First-principles data

* rutile SnO$_{2}$(110) hydroxylated to 4.7 terminal OH and 4.7 bridging OH per nm², surface Sn atom (bonded to 5 O, and to O of the adsorbate; 1.9 Å below the adsorbate-free surface's top heavy atom) beside the adsorbed product of the step OH* + HCOOH → O2CH* + H2O, 0.78 nm⁻² coverage: PBEsol ΔSCF on r2SCAN+rVV10 geometries (remark: its lab check passed, but had no case like this; the product may have lower forms) Sn 3d5/2 relative binding energy (substrate line set to zero) 0.27 eV
* amorphous HfO2 with 6.7 OH per nm², Sn atom (bonded to 4 Cl, and to 2 O of the surface) of intact adsorbed SnCl4, coverage 0.84 per nm²: PBEsol ΔSCF on r2SCAN+rVV10 geometries (remark: not checked against measurements; one small patch, and a learned potential made the glass) Sn 3d5/2 core-level shift with respect to Sn bound to 4 Cl atoms in gaseous SnCl$_{4}$ -3.05 eV
* bare TiN(100), Sn atom (bonded to 4 N) of intact adsorbed Sn(NMe2)4, coverage 0.86 per nm²: RPBE ΔSCF on r2SCAN+rVV10 geometries (remark: not checked against measurements; at best metastable, as a reacted form is lower) core-level Sn 3d5/2 binding-energy shift (relative to Sn bonded to 4 N in gaseous Sn(NMe2)4, after adding the adsorbate-free surface's work function) -1.94 eV